DFT results

Cu8Zn4Al7Ga (space group Fmm2) was studied in r²SCAN, where its mean distance from Ga to its 10 nearest neighbours equals 2.704 Å.